Formula & Symmetry & Method & Bulk modulus [GPa] \\
\hline
PdIr2Si2 & P-3m1 & PET-MAD-S 1.6 (machine-learned potential) & 195 \\
Sr5AsP7 & Cm & GGA-PBEsol & 49 \\
Mo$_{2}$N$_{3}$V & R32, #155 & r²SCAN & 366 \\
SrPtGe2Si & I4mm & SevenNet-0 (machine-learned potential) & 88 \\